At the PBE level, LuScO$_3$ (lutetium scandium oxide) (Pnma, No. 62) shows a density of 7.30 g/cm³, an energy above competing phases of 54 meV/atom and a cohesive energy of 7.01 eV/atom.

According to PBE, antifluorite dipotassium hexabromoosmate has a density of 4.25 g/cm³, an energy above competing phases of -30 meV/atom, a cohesive energy of 2.93 eV/atom and a states at Fermi level of 0.74 per eV per atom.